Calculated properties

PBEsol predicts that MnCrSi2 (space group P21) has an energy of formation of -0.46 eV/atom. PBEsol predicts that stannite Ag2ZnSiSe4 has an energy of formation of -0.25 eV/atom. r2SCAN predicts that Y4Hf3Si3O18 (space group Cm) (remark: doubtful) has a mean electron mass of 1.55 m_e. HSE06+D3 predicts that Hf2Pt2S3Se5 (space group P3m1) (+2% strain applied along the [1-100] axis) has a volume of 22.8 Å³/atom. r2SCAN predicts that Ca3PbSe4 (space group I4/mmm) has a hole mass (harmonic mean over directions) of 0.200 m_e and an energy relative to the P4/mmm order of -0.065 meV/atom. r2SCAN gives cotunnite hafnia (space group Pnma) a lattice constant a of 5.518 Å, a lattice constant b of 3.300 Å, a lattice constant c of 6.438 Å, a density of 11.93 g/cm³, a mean distance to the nearest neighbour of 2.128 Å and a shortest distance from Hf to its first shell of neighbours of 2.119 Å. As measured, HfO2 (phase not stated) has a density of 10.108 g/cm³ (X-ray diffraction). PET-OMat-S (machine-learned potential) gives CrW3C2N2 (space group P3m1) a volume of 9.9 Å³/atom. MACE-MPA-0 (machine-learned potential) predicts that TaRuCoGa (space group P4/nmm) has a volume of 14.0 Å³/atom. SevenNet-0 (machine-learned potential) gives Nb4FeIr3 (space group I4/mmm) (remark: without LO-TO splitting) a top optical phonon of 178 cm-1. PET-MAD-S 1.6 (machine-learned potential) gives LiF2H (space group R-3m) a volume of 8.3 Å³/atom. PBEsol predicts that PtFe15 (space group Pm-3m) (-0.5% strain applied along the [001] axis) has a volume of 11.3 Å³/atom. BEEF-vdW gives Cd4Zn2Se5Te (space group P3m1) a volume of 29.4 Å³/atom. r²SCAN+D3(BJ) predicts that HfZr3STe7 (space group P3m1) (+1.6% biaxial strain parallel to (0001), zero out-of-plane strain) has a density of states within about 0.4 eV of the Fermi level of 0.226 states/eV per atom, an energy relative to the unstrained cell of 4.751 meV/atom and a mean in-plane stress, positive in tension of 1.586 GPa. PET-MAD-S 1.6 (machine-learned potential) predicts that V9Nb2 (space group C2/m) (at 3 GPa) has a volume of 14.1 Å³/atom. PBEsol gives LiLuNiPb (space group F-43m) a lowest optical phonon at the zone centre (negative if imaginary) of 122.0 cm⁻¹. LAK predicts that In3Y4BN8 (space group P3m1) has a calculated band gap of 0.53 eV. HSE06 gives MgCd4S3Te2 (space group R3m) a calculated smallest direct gap of 1.013 eV. MS1 gives FePd8 (space group I4/mmm) (ferromagnetic order) a density of states within about 0.4 eV of the Fermi level of 0.857 states/eV per atom, a spin polarisation near the Fermi level of -29.22 % and a largest spin moment on one atom of 3.540 μB. PBEsol predicts that Pd5Sn (space group C2/m) has an energy of formation of -0.38 eV/atom. EAM (force field) predicts that Co2Ag2Cu3 (space group I4mm) (remark: without LO-TO splitting) has a top optical phonon of 257 cm-1. PBEsol gives NiGeF4 (space group Pmn21) (remark: doubtful) a mean electron mass of 5.44 m_e. r2SCAN predicts that HfGe3 (space group Cmcm) has a density of states within about 0.2 eV of the Fermi level of 0.268 states/eV per atom. HSE12s gives La2Pt2Pd2P3 (space group I-4m2) a volume of 18.7 Å³/atom. MACE-MPA-0 (machine-learned potential) gives MoCo5 (space group Cmmm) a lowest optical phonon at the zone centre (negative if imaginary) of 126.8 cm⁻¹. r2SCAN predicts that Ti4InPbN2 (space group P-6m2) has a density of 7.555 g/cm³, a mean distance to the nearest neighbour of 2.328 Å, a lattice constant a of 3.168 Å, a lattice constant c of 13.69 Å and a mean distance from the Pb site to its 12 nearest neighbours of 3.088 Å. r2SCAN gives C10HgMn2O10 (space group P-1) (+1.5% biaxial strain parallel to (010)) a calculated band gap of 3.10 eV. rSCAN predicts that Mn2CoAl3 (space group P4/mmm) (+3% biaxial strain in the (001) plane) (remark: doubtful) has a net moment of 0.71 μB/atom. optPBE-vdW predicts that Na2ScTiSe4 (space group P2/m) has an energy of formation of -1.43 eV/atom. r2SCAN predicts that SiC2N4 (space group Pn-3m) (+1.2% biaxial strain parallel to (111)) has a volume of 20.8 Å³/atom. r2SCAN gives YTiF6 (space group Fm-3m) (-0.5% biaxial strain parallel to (110)) (remark: doubtful: the run may have ended in a false, metastable or unconverged electronic or spin state) a density of states within about 0.2 eV of the Fermi level of 0.928 states/eV per atom, a spin polarisation near the Fermi level of 100 %, an energy relative to the unstrained cell of 0.542 meV/atom and a mean in-plane stress, positive in tension of -0.755 GPa. PBEsol predicts that B6As5Sb (space group Cm) has an energy of formation of 0.08 eV/atom. PET-OMat-S (machine-learned potential) predicts that Lu4SiSe3 (space group I4/mmm) has a lowest optical phonon at the zone centre (negative if imaginary) of 54.12 cm⁻¹.